Calculated properties

* HgGaCl4 in P-1, at 4 GPa: TASK computed smallest direct gap 3.622 eV